Computed values

crystal	symmetry	system	functional	spin Hall conductivity in PBE [ħ/e S/cm]	spin Hall conductivity in PBE with the spin along its own flow [ħ/e S/cm]
LaIrGeO	P4/nmm	without: Ir	PBE, intrinsic part, bands filled at 300 K	19	10